Calculated properties

AuSbS2 (P-1)
functional: r2SCAN
bulk modulus: 20 GPa

Ge2BiSbSe5 (Cm), -0.5% uniaxial strain along [100]
functional: PBEsol
energy relative to the unstrained cell: 0.127 meV/atom
uniaxial stress, positive in tension: -0.315 GPa